Calculated properties

## In2 La8 Ru1 (No. 12)
r²SCAN results
average Bader charge of La: 0.72 e
average Bader charge of Ru: -2.14 e
average Bader charge of In: -1.79 e

## Al1 F5 In2 (No. 123)
r²SCAN results
average Bader charge of In: 0.94 e
average Bader charge of Al: 2.64 e
average Bader charge of F: -0.90 e

## Y4InAlO (Cmcm)
r²SCAN results
average Bader charge of Y: 1.52 e
average Bader charge of In: -2.30 e
average Bader charge of Al: -2.24 e
average Bader charge of O: -1.55 e

## C<sub>14</sub>H<sub>10</sub>O<sub>4</sub> (No. 13)
r2SCAN+rVV10 results
average Bader charge of C: 0.22 e
average Bader charge of H: 0.19 e
average Bader charge of O: -1.24 e

## Li1 Si3 Sr2 (No. 70)
r²SCAN results
average Bader charge of Li: 0.83 e
average Bader charge of Sr: 1.36 e
average Bader charge of Si: -1.18 e

## RhPd3Cu2 (P4/mmm)
r²SCAN results
average Bader charge of Rh: 0.09 e
average Bader charge of Pd: -0.19 e
average Bader charge of Cu: 0.24 e

## Ba8 N7 Ni6 (No. 15)
r²SCAN results
average Bader charge of Ba: 1.28 e
average Bader charge of Ni: 0.05 e
average Bader charge of N: -1.51 e

## Ag2 Au1 Cl8 Na1 (No. 10)
r2SCAN+rVV10 results
average Bader charge of Na: 0.88 e
average Bader charge of Ag: 0.85 e
average Bader charge of Au: 0.87 e
average Bader charge of Cl: -0.43 e

## La5Zn4Ga (P4/mmm)
r²SCAN results
average Bader charge of La: 1.13 e
average Bader charge of Zn: -1.09 e
average Bader charge of Ga: -1.27 e

## Gd3 Os1 (No. 62)
r²SCAN results
average Bader charge of Gd: 0.90 e
average Bader charge of Os: -2.69 e

## Au1 Ba2 Si2 (No. 12)
r²SCAN results
average Bader charge of Ba: 1.23 e
average Bader charge of Au: -1.06 e
average Bader charge of Si: -0.70 e

## Ca1 Ni1 O7 P2 (No. 2)
r2SCAN+U results
average Bader charge of Ca: 1.67 e
average Bader charge of Ni: 1.45 e
average Bader charge of P: 3.87 e
average Bader charge of O: -1.55 e

## Hf6PtAl2 (P-62m)
r²SCAN results
average Bader charge of Hf: 0.86 e
average Bader charge of Pt: -2.53 e
average Bader charge of Al: -1.31 e

## Se4 Ta1 V1 (No. 12)
r2SCAN+rVV10 results
average Bader charge of Ta: 1.84 e
average Bader charge of V: 1.37 e
average Bader charge of Se: -0.80 e

## B10 Ni19 Y3 (No. 12)
r²SCAN results
average Bader charge of Y: 1.75 e
average Bader charge of Ni: -0.10 e
average Bader charge of B: -0.33 e

## Ga2 Mg6 N1 (No. 225)
r²SCAN results
average Bader charge of Mg: 1.47 e
average Bader charge of Ga: -3.11 e
average Bader charge of N: -2.59 e

## As6 Mn4 S3 (No. 160)
r²SCAN results
average Bader charge of Mn: 0.99 e
average Bader charge of As: -0.25 e
average Bader charge of S: -0.81 e

## Al1 Cr1 S3 (No. 62)
r²SCAN results
average Bader charge of Al: 2.35 e
average Bader charge of Cr: 1.42 e
average Bader charge of S: -1.26 e

## C<sub>4</sub>H<sub>3</sub>KN<sub>2</sub>O<sub>2</sub>S (No. 13)
r2SCAN+rVV10 results
average Bader charge of K: 0.87 e
average Bader charge of C: 0.83 e
average Bader charge of O: -1.29 e
average Bader charge of N: -1.34 e
average Bader charge of H: 0.38 e
average Bader charge of S: -0.09 e

## In1 Sb1 Ti6 (No. 200)
r²SCAN results
average Bader charge of Ti: 0.58 e
average Bader charge of In: -1.64 e
average Bader charge of Sb: -1.83 e

## Al1 Co1 Y3 (No. 12)
r²SCAN results
average Bader charge of Y: 1.29 e
average Bader charge of Co: -2.04 e
average Bader charge of Al: -1.83 e

## YSc3Pd8Sn4 (R-3m)
r²SCAN results
average Bader charge of Y: 1.73 e
average Bader charge of Sc: 1.63 e
average Bader charge of Pd: -0.90 e
average Bader charge of Sn: 0.14 e

## Ga1 Nb1 O5 Sr1 (No. 15)
r²SCAN results
average Bader charge of Sr: 1.66 e
average Bader charge of Ga: 1.94 e
average Bader charge of Nb: 2.92 e
average Bader charge of O: -1.31 e

## Ag1 O4 Rb1 Se1 (No. 173)
r²SCAN results
average Bader charge of Rb: 0.90 e
average Bader charge of Ag: 0.70 e
average Bader charge of Se: 2.91 e
average Bader charge of O: -1.13 e

## Al1 F4 In1 (No. 123)
r²SCAN results
average Bader charge of In: 0.94 e
average Bader charge of Al: 2.65 e
average Bader charge of F: -0.90 e

## Be1 Cl4 Tl2 (No. 11)
r2SCAN+rVV10 results
average Bader charge of Tl: 0.77 e
average Bader charge of Be: 1.72 e
average Bader charge of Cl: -0.82 e

## As3 Sr4 (No. 55)
r2SCAN+rVV10 results
average Bader charge of Sr: 1.38 e
average Bader charge of As: -1.84 e

## Ag1 Sc2 Zr1 (No. 123)
r²SCAN results
average Bader charge of Sc: 1.24 e
average Bader charge of Zr: -1.03 e
average Bader charge of Ag: -1.45 e

## Ba1 F12 V4 (No. 139)
r2SCAN+U results
average Bader charge of Ba: 1.71 e
average Bader charge of V: 1.92 e
average Bader charge of F: -0.78 e

## Bi1 Cu1 Te2 (No. 62)
r2SCAN+rVV10 results
average Bader charge of Bi: 0.67 e
average Bader charge of Cu: 0.21 e
average Bader charge of Te: -0.44 e

## Pd1 Pt4 (No. 71)
r²SCAN results
average Bader charge of Pd: 0.15 e
average Bader charge of Pt: -0.04 e

## Np2Rh2In (P4/mbm)
r²SCAN results
average Bader charge of Np: 1.28 e
average Bader charge of Rh: -1.18 e
average Bader charge of In: -0.20 e